DFT results

| compound | space group | method | result |
|---|---|---|---|
| braunite Mn<sub>7</sub>SiO<sub>12</sub> | - | r²SCAN+U | share of the positive part of the expansion at 300 K that modes with a negative Grüneisen parameter cancel, by r2SCAN+U 0.00 %; mean linear thermal expansion at 300 K in the full quasi-harmonic approximation by r2SCAN+U 8.0 10⁻⁶/K; thermoelastic relaxation strength at 300 K by r2SCAN+U 9.78 parts per thousand |
| BaNd<sub>2</sub>NiO<sub>5</sub> (barium neodymium nickel oxide) | #71 | r²SCAN+U | share of the positive part of the expansion at 300 K that modes with a negative Grüneisen parameter cancel, by r2SCAN+U 0.00 %; mean linear thermal expansion at 300 K in the full quasi-harmonic approximation by r2SCAN+U 14.1 10⁻⁶/K |
| Mn<sub>5</sub>O<sub>8</sub> (manganese oxide) | #12 | r²SCAN+U | share of the positive part of the expansion at 300 K that modes with a negative Grüneisen parameter cancel, by r2SCAN+U 0.00 %; mean linear thermal expansion at 300 K in the full quasi-harmonic approximation by r2SCAN+U 7.3 10⁻⁶/K; thermoelastic relaxation strength at 300 K by r2SCAN+U 7.04 parts per thousand |
| orthorhombic Mn<sub>3</sub>V<sub>2</sub>O<sub>8</sub> | - | r²SCAN+U | share of the positive part of the expansion at 300 K that modes with a negative Grüneisen parameter cancel, by r2SCAN+U 1 %; mean linear thermal expansion at 300 K in the full quasi-harmonic approximation by r2SCAN+U 9.1 10⁻⁶/K; thermoelastic relaxation strength at 300 K by r2SCAN+U 8.71 parts per thousand |
| Sr<sub>9</sub>Ni<sub>7</sub>O<sub>21</sub> (strontium nickel oxide) | #167 | r²SCAN+U | share of the positive part of the expansion at 300 K that modes with a negative Grüneisen parameter cancel, by r2SCAN+U 4 %; mean linear thermal expansion at 300 K in the full quasi-harmonic approximation by r2SCAN+U 9.7 10⁻⁶/K; product of Young's modulus and the square of r2SCAN+U's mean linear expansion at 300 K 13.5 J/(m³ K²) |
| RbMnBr<sub>3</sub> (rubidium manganese bromide) | #185 | r²SCAN+U+rVV10 | share of the positive part of the expansion at 300 K that modes with a negative Grüneisen parameter cancel, by r2SCAN+U 0.00 %; product of Young's modulus and the square of r2SCAN+U's mean linear expansion at 300 K with dispersion forces 21.5 J/(m³ K²) |